{"formula": "Li2MgO2", "sg": "P-3m1", "xc": "r2SCAN+rVV10", "formation energy [eV per atom]": -2.38}
{"formula": "ordered CuGaTe1.5S0.5", "sg": "C2", "xc": "r2SCAN+rVV10", "formation energy [eV per atom]": -0.39}
{"formula": "Sc2NiB2", "sg": "P-6m2", "xc": "DFT (r2SCAN)", "formation energy [eV per atom]": -0.54}
{"formula": "LaPd3", "sg": "I4/mmm", "xc": "r2SCAN+rVV10", "formation energy [eV per atom]": -0.70}
{"formula": "RbHgF3", "sg": "P6_3/mmc", "xc": "DFT (r2SCAN)", "formation energy [eV per atom]": -2.15}
{"formula": "NdIrPt2Be2", "sg": "Cccm", "xc": "r2SCAN+rVV10", "formation energy [eV per atom]": -0.91}
{"formula": "TiNbSn", "sg": "Pnma", "xc": "DFT (r2SCAN)", "formation energy [eV per atom]": -0.31}
{"formula": "ThCBr", "sg": "C2/m", "xc": "r2SCAN+rVV10", "formation energy [eV per atom]": -1.26}
{"formula": "B1 scandium nitride", "xc": "r2SCAN+rVV10", "formation energy [eV per atom]": -2.26, "experiment": "formation enthalpy = -68 kcal/mol (298 K)"}
{"formula": "beta-strontium cyanamide", "xc": "hybrid DFT (HSE06)", "formation energy [eV per atom]": -0.86, "experiment": "SrCN2 (phase not stated): formation enthalpy = -72.5 kcal/mol (298 K)"}
{"formula": "LuAu2Al", "sg": "Fm-3m", "xc": "DFT (r2SCAN)", "formation energy [eV per atom]": -0.72}
{"formula": "KLaRhH6", "sg": "Pmmm", "xc": "r2SCAN+rVV10", "formation energy [eV per atom]": -0.50}
{"formula": "RbNaBr6", "sg": "P2/m", "xc": "DFT (r2SCAN)", "formation energy [eV per atom]": -0.97}
{"formula": "AgSbS2", "sg": "Fd-3m", "xc": "r2SCAN+rVV10", "formation energy [eV per atom]": -0.21, "experiment": "AgSbS2 (phase not stated): formation enthalpy = -103 kJ/mol (298 K, EMF)"}
{"formula": "Li2SiP2", "sg": "I-42d", "xc": "r2SCAN+rVV10", "formation energy [eV per atom]": -0.60}
{"formula": "Sr2IrH4", "sg": "I4/mmm", "xc": "DFT (r2SCAN)", "formation energy [eV per atom]": -0.67}
{"formula": "HoScB4", "sg": "P6/mmm", "xc": "DFT (r2SCAN)", "formation energy [eV per atom]": -0.78}
{"formula": "Sr2CuO3 (distrontium cuprate)", "sg": "Immm", "xc": "r2SCAN+rVV10", "formation energy [eV per atom]": -2.38}
{"formula": "TaRuGe", "sg": "Pnma", "xc": "DFT (r2SCAN)", "formation energy [eV per atom]": -0.40}
{"formula": "Sc2TiN3", "sg": "Immm", "xc": "DFT (r2SCAN)", "formation energy [eV per atom]": -2.09}
{"formula": "RbZrSe2", "sg": "R-3m", "xc": "r2SCAN+rVV10", "formation energy [eV per atom]": -1.56}
{"formula": "Ca2YAg3Pb3", "sg": "P-6m2", "xc": "DFT-PBEsol", "formation energy [eV per atom]": -0.41}
{"formula": "Ca3PtO4", "sg": "Immm", "xc": "r2SCAN+rVV10", "formation energy [eV per atom]": -2.60}
{"formula": "CuSe3Br", "sg": "Pmna", "xc": "r2SCAN+rVV10", "formation energy [eV per atom]": -0.18}